DFT results

At the HSE06 level, a Pt dopant on a Cu site (PtCu) (site 3 of 3) in Cu4 Ge3 Sn1 Y2 (C222, #21) (1 out of 12) shows a ΔE_sub of -1.3 eV.

According to GAM, the (001) surface of Ta3Zn2N (P4132) (3.5 Å film) (remark: doubtful: the k-mesh, or the interpolation on it, may be too coarse) has an electron work function of 3.9 eV.

According to r2SCAN, Ag1 Cl3 Mg1 (R-3, #148) has an effective mass of electrons of 0.36 m_0.

At the EAM (force field) level, the (010) surface of Pd4Au7 (P-1) (9.7 Å film) shows an E_surf of 1.3 J m⁻².

According to PBEsol, the (10-10) surface of Ba2Ag3In6 (P-62m) (22.3 Å film) has an electron work function of 3.1 eV.

At the HSE06 level, a neutral vacant Sc site (VSc) in Fe1 S4 Sc2 (I41/amd, #141) (supercell of 28 atoms) shows a total magnetization of the cell of 19 Bohr magnetons.

According to PBEsol, a B dopant on a C site (BC) (next to 3 Hf and 3 Zr) in C2 Hf2 N3 Zr3 (R3m, #160) (1 out of 8) has a near-Fermi-level density of states (DOS, window half-width ≈ 0.4 eV) of 0.236 states/eV per atom.

According to HSE06, a (101)-cut slab of Co2 Fe6 N1 (≈8-Å-thick layer, indices in the ordered crystal's lattice basis) has a near-Fermi-level density of states (DOS, window half-width ≈ 0.2 eV) of 0.200 states/eV per atom, a spin polarisation in the vicinity of the Fermi level of 11.63 % and a max. atomic spin moment ms of 3.108 Bohr magnetons.

According to r2SCAN, an Ag3 Rb1 Se2(110) slab (C2/m, #12) (8.3 Å thick film) has an E_surf of 0.3 J m⁻².

At the GFN1-xTB (tight binding) level, In3Al2GaP6 (Cm) shows an incompressibility of 71 GPa.

According to MS2, Ge3 Hf2 Si1 Ta4 (Amm2, #38) has a near-Fermi-level density of states (DOS, window half-width ≈ 0.4 eV) of 0.326 states/eV per atom.

According to rev-vdW-DF2, a Pd dopant on a Ru site (PdRu) in Al5 Ru1 (I4/mcm, #140) (1 out of 8) (remark: doubtful: it includes the strain energy of another functional's geometry) has a ΔE_sub of -0.3 eV.